Task: estimate the r²SCAN+rVV10 result for AlEt3 adsorbed on α-cristobalite SiO2(101) with 4.9 single silanols per nm² (molecular adsorbate, areal density 0.61 nm⁻²).
Answer: shortest bond from adsorbate Al to surface O 2.00 Å and largest Al-C bond length change upon adsorption 0.033 Å